{"formula": "BaPd2PSb", "sg": "#69", "case": "Se substitutional on P, 1/6 substitution", "xc": "PET-OMat-S (machine-learned potential)", "substitution energy E_sub [eV]": -0.20}
{"formula": "HfSSe", "sg": "#1", "case": "As substitutional on Se (site 1 of 5), 1/10 substitution", "xc": "DFT (LDA)", "remark": "doubtful: it includes the strain energy of another functional's geometry", "substitution energy E_sub [eV]": 2.00}